With DFT-r2SCAN, we obtain for BaCaPd2 (R-3m) an absorptive part of the interband relative permittivity at 3 eV of 8.1 and an absorptive part of the interband relative permittivity at 5 eV of 3.2.